Crystal; Symmetry; Method; Result
C₁₆H₁₀ClN₃O₂Zn; No. 11; r²SCAN+rVV10; "hole effective mass along [010] 1.2 m_0; hole eff. mass (6° from c) 1.8 m_0; hole eff. mass (6° from bc-plane normal) 17 m_0"
InPuSnBr6; P-31c; r²SCAN+rVV10; "hole eff. mass (ab plane) 1.0 m_0; hole effective mass along c 1.3 m_0"
Tl₂(IO₃)₃; No. 2; r2SCAN meta-GGA; "effective hole mass 6° away from the [11̄0] direction 2.7 m_0; effective hole mass 17° away from the [110] direction 4.8 m_0; m* of holes at 17° from the normal to (001) 9.2 m_0"
Ca₃PbPo₄; No. 47; r²SCAN+rVV10; "hole effective mass along [010] 0.059 m_0; m*h,a 2.1 m_0; hole effective mass along c 3.0 m_0"